DFT results

| Formula | Symmetry | System | Method | Remark | Result |
|---|---|---|---|---|---|
| monoclinic Ti3Nb2MoSi2 | C2 | - | r²SCAN | - | density of states within about 0.4 eV of the Fermi level 1.081 states/eV per atom; energy of mixing from Nb5MoSi2 and Ti5MoSi2 in the P-4m2 structure -8.146 meV/atom |
| tetragonal CaIrGa3 | I4mm | neutral calcium on the gallium site (Ca_Ga) (8-fold site), 25-atom supercell, referenced to the pure elements | optB88-vdW | doubtful: it includes the strain energy of another functional's geometry | formation energy 0.64 eV |